First-principles data

| Crystal | Symmetry | System | Method | Remark | Result |
|---|---|---|---|---|---|
| aluminium nitride | - | Al-site Tc, charge +2, spin 1, about C3v symmetry, nucleus: N with 4 Al at 1.87 to 1.90 Å, 3.7 Å from the atom with the most spin, mean of 6 alike | HSE06 | - | isotropic ¹⁴N hyperfine coupling a 0.41 MHz; axial ¹⁴N hyperfine coupling b (A∥ = a + 2b) 0.14 MHz; quadrupole coupling eQVzz/h of ¹⁴N 0.05 MHz; net spin on the atom (in its Voronoi cell) 0.004 electrons; net p spin on the atom (in its PAW sphere) 0.002 electrons |
| gallium mononitride | - | N interstitial paired with Ga-site Fe, charge +1, spin 5/2, about C1 symmetry, nucleus: N with 1 N at 1.25 Å, 1 Fe at 1.90 Å and 1 Ga at 1.91 Å, part of the defect, 1.9 Å from the atom with the most spin | r2SCAN on HSE06 geometries | a state with opposed spins is lower; not HSE06's ground state; in a test radical the isotropic part was over 25% off the all-electron value | isotropic ¹⁴N hyperfine coupling a 8.93 MHz; axial ¹⁴N hyperfine coupling b (A∥ = a + 2b) 6.68 MHz |
| beta-trisilicon tetranitride | - | Si-site Mg paired with Si-site B, charge -2, spin 1/2, about Cs symmetry, nucleus: N with 3 Si at 1.72 to 1.76 Å, 2.87 Å from the atom with the most spin, mean of 2 alike | PBEsol on HSE06 geometries | - | isotropic ¹⁴N hyperfine coupling a 2.61 MHz; axial ¹⁴N hyperfine coupling b (A∥ = a + 2b) 3.61 MHz; quadrupole coupling eQVzz/h of ¹⁴N -1.58 MHz; net spin on the atom (in its Voronoi cell) 0.066 electrons |
| h-boron nitride | - | B-site Mg paired with B-site C, at the measured lattice, charge -1, spin 1/2, about C1 symmetry, nucleus: N with 1 C at 1.43 Å and 2 B at 1.44 to 1.51 Å, 1.43 Å from the atom with the most spin | PBEsol on HSE06 geometries | this charge is never the stable one | isotropic ¹⁴N hyperfine coupling a -3.64 MHz; axial ¹⁴N hyperfine coupling b (A∥ = a + 2b) 0.47 MHz; quadrupole coupling eQVzz/h of ¹⁴N 2.22 MHz; net spin on the atom (in its Voronoi cell) 0.017 electrons |
| Si2N2O | Cmc21 | B on Si's site next to P on Si's site, charge -1, spin 1/2, about C1 symmetry, nucleus: N with 3 Si at 1.71 to 1.75 Å, 3.03 Å from the atom with the most spin | HSE06 | this charge is never the stable one | isotropic ¹⁴N hyperfine coupling a 17.2 MHz; axial ¹⁴N hyperfine coupling b (A∥ = a + 2b) 1.48 MHz; quadrupole coupling eQVzz/h of ¹⁴N -2.36 MHz; field-gradient asymmetry η 0.15; net spin on the atom (in its Voronoi cell) 0.049 electrons; net s spin on the atom (in its PAW sphere) 0.005 electrons |
| alpha-Al2O3 | R-3c | N on O's site next to interstitial Cu, charge +1, spin 1/2, about C1 symmetry, nucleus: N with 4 Al at 1.88 to 2.00 Å and 1 Cu at 1.90 Å, part of the defect, 1.9 Å from the atom with the most spin | PBEsol on HSE06 geometries | - | isotropic ¹⁴N hyperfine coupling a 10.3 MHz; axial ¹⁴N hyperfine coupling b (A∥ = a + 2b) 10.9 MHz; quadrupole coupling eQVzz/h of ¹⁴N 2.31 MHz; net spin on the atom (in its Voronoi cell) 0.210 electrons |
| gallium monoarsenide | - | As-site N paired with a Ga-on-As antisite defect, charge -1, spin 1/2, about C1 symmetry, nucleus: N with 4 Ga at 2.03 to 2.07 Å, part of the defect, 3.96 Å from the atom with the most spin | PBEsol on HSE06 geometries | - | isotropic ¹⁴N hyperfine coupling a -0.36 MHz; axial ¹⁴N hyperfine coupling b (A∥ = a + 2b) -0.12 MHz; quadrupole coupling eQVzz/h of ¹⁴N -0.56 MHz; net spin on the atom (in its Voronoi cell) 0.000 electrons |
| carbon | Fd-3m | substitutional N paired with substitutional As, charge +1, spin 1/2, about Cs symmetry, nucleus: N with 2 C at 1.44 Å and 1 As at 1.71 Å, part of the defect, 2.05 Å from the atom with the most spin | PBEsol on HSE06 geometries | - | isotropic ¹⁴N hyperfine coupling a 100 MHz; axial ¹⁴N hyperfine coupling b (A∥ = a + 2b) 8.84 MHz; quadrupole coupling eQVzz/h of ¹⁴N -4.49 MHz; net spin on the atom (in its Voronoi cell) 0.169 electrons |